Compound  Space group  Method  Result
Rb2AuBr  R-3m  SevenNet-l3i5 (machine-learned potential)  energy of formation -1.1 eV/atom
Hf2MoAu  P4/mmm  r2SCAN+SOC  calculated band gap 0.0 eV